Within BLYP, BaFeRhO6 in P312, trigonal (pressurized to 4.5 GPa) (remark: doubtful) is found to have a density of states within about 0.2 eV of the Fermi level of 0.253 states/eV per atom, a spin polarisation near the Fermi level of 45.99 % and a largest spin moment on one atom of 1.904 μB.

TiP in I41md, tetragonal was studied in revTPSS, where its density of states within about 0.2 eV of the Fermi level equals 0.891 states/eV per atom, its mean Fermi velocity equals 1.941 10⁵ m/s, its spin polarisation near the Fermi level equals -8.48 % and its largest spin moment on one atom equals 0.305 μB.

Mg2La3Sn in Cmmm, orthorhombic was studied in M06-SX, where its density of states within about 0.2 eV of the Fermi level equals 0.633 states/eV per atom.

ScNbMnFe in P42/mmc (+4.5% biaxial strain in the (001) plane, other dimensions held) was studied in DFT (r2SCAN), where its density of states within about 0.2 eV of the Fermi level equals 0.888 states/eV per atom, its spin polarisation near the Fermi level equals -27.20 % and its largest spin moment on one atom equals 3.498 μB.

Within AM05, Pt2Ni in Cmcm, orthorhombic is found to have a density of states within about 0.2 eV of the Fermi level of 1.530 states/eV per atom, a spin polarisation near the Fermi level of -44.12 % and a largest spin moment on one atom of 0.727 μB.

Nb5CoZn4 in P4/mmm, tetragonal (using the Hf5CoZn4 cell parameters) was studied in r2SCAN+rVV10, where its density of states within about 0.2 eV of the Fermi level equals 0.809 states/eV per atom, its spin polarisation near the Fermi level equals 3.65 % and its largest spin moment on one atom equals 1.876 μB.

Within DFT (PBEsol), AlB2-type ZrB2 (under uniaxial strain of -2% in the [0001] direction) is found to have a density of states within about 0.2 eV of the Fermi level of 0.114 states/eV per atom, an energy relative to the unstrained cell of 5.198 meV/atom and a uniaxial stress, positive in tension of -8.219 GPa.

HfPd2In in P4/mmm, tetragonal was studied in HSE12s, where its density of states within about 0.2 eV of the Fermi level equals 0.381 states/eV per atom and its mean Fermi velocity equals 4.990 10⁵ m/s.

Sc2Pd3Au4 in C2/m was studied in DFT (r2SCAN), where its density of states within about 0.2 eV of the Fermi level equals 0.476 states/eV per atom.

Within revTPSS, HfMgTi2Sb2 in I4mm (remark: doubtful: the average over energy may be far from the value at the Fermi level itself, and can even change the other way) is found to have a density of states within about 0.2 eV of the Fermi level of 0.878 states/eV per atom.

hcp Cu was studied in DFT (PBEsol), where its density of states within about 0.2 eV of the Fermi level equals 0.324 states/eV per atom and its mean Fermi velocity equals 9.951 10⁵ m/s.

Within mBEEF, Sr2In2Bi in Cmmm, orthorhombic is found to have a density of states within about 0.2 eV of the Fermi level of 0.431 states/eV per atom.

FeCoSn4 in I422 was studied in WC, where its density of states within about 0.2 eV of the Fermi level equals 0.734 states/eV per atom, its spin polarisation near the Fermi level equals -34.44 % and its largest spin moment on one atom equals 1.201 μB.

Within hybrid DFT (HSE06), TlKIn2O2 in Cm, monoclinic (pressurized to 6 GPa) is found to have a density of states within about 0.2 eV of the Fermi level of 0.054 states/eV per atom.

Within DFT (r2SCAN), SrAlO3 in Pm-3m is found to have a density of states within about 0.2 eV of the Fermi level of 0.750 states/eV per atom.

GeSe in P63/mmc (at 0.5 GPa) was studied in vdW-DF-cx, where its density of states within about 0.2 eV of the Fermi level equals 0.126 states/eV per atom.

Y3AgPd2Si2Ge in Amm2, orthorhombic (under uniaxial strain of +3% in the [100] direction) was studied in BLYP, where its density of states within about 0.2 eV of the Fermi level equals 0.591 states/eV per atom.

YCu2GeP in I4mm, tetragonal was studied in r2SCAN+rVV10, where its density of states within about 0.2 eV of the Fermi level equals 0.442 states/eV per atom.

CoB in Pnma, orthorhombic was studied in r2SCAN-L (remark: doubtful: the average over energy may be far from the value at the Fermi level itself, and can even change the other way), where its density of states within about 0.2 eV of the Fermi level equals 0.217 states/eV per atom.

Within optB86b-vdW, Cu2In2SnSb in R3m, rhombohedral (remark: doubtful) is found to have a density of states within about 0.2 eV of the Fermi level of 0.347 states/eV per atom.

Within OFR2, PdPtNi4B2 in Amm2, orthorhombic ((001) biaxial strain, ε = +0.8%) is found to have a density of states within about 0.2 eV of the Fermi level of 0.668 states/eV per atom.

Within DFT (PBEsol), ZrTaNb in P3m1, trigonal (under biaxial strain of -3.6% in the (0001) plane, other dimensions fixed) is found to have a density of states within about 0.2 eV of the Fermi level of 1.216 states/eV per atom, a mean Fermi velocity of 3.320 10⁵ m/s, an energy relative to the unstrained cell of 56.85 meV/atom and a mean in-plane stress, positive in tension of -14.12 GPa.

MoCu3S4 in P-43m was studied in DFT-LDA, where its density of states within about 0.2 eV of the Fermi level equals 0.944 states/eV per atom and its largest spin moment on one atom equals 0.000 μB.

Within vdW-DF-cx, La4Pt3Zn in Pmm2, orthorhombic is found to have a density of states within about 0.2 eV of the Fermi level of 0.815 states/eV per atom.